Calculated properties

## CaAuBiSe3 [P21/m], (010) facet, film thickness 8.1 Å
HSEsol results
ionization potential: 5.5 eV